Q: What does r2SCAN+rVV10 give for a near-interface Si dangling bond backed by three Si, SiO₂ on Si(001), model 3 (0.8 Å into the Si from interface 2, total charge 0, reaction: Si• + H2O → Si-OH + H) (remark: one path at one site in one model; the bonds that change differ from those named; the released atom ends up bonded, not free; an end point may not be fully relaxed; the reactants have a lower arrangement; not checked against measurements)?
A: The EIS relative to neutral DB + H₂O(g) is -0.29 eV.